Calculated properties

When a pair made of substitutional C on the O site and substitutional Y on the Hf site in monoclinic hafnium oxide [P2₁/c, No. 14] (charge 0, spin 1/2, on the O site with 3 Hf at a mean 2.08 Å, about C1 symmetry, nucleus: Hf with 6 O at 2.07 to 2.27 Å and 1 C at 2.23 Å, 2.23 Å from the atom with the most spin) is calculated with DD-PBE0 on HSE06 geometries (remark: the isotropic part lacks core polarization), the Hf-177 isotropic HFCC is -20.4 MHz and the axial part (A∥ − A_iso)/2 of the ¹⁷⁷Hf hyperfine tensor is 1.14 MHz.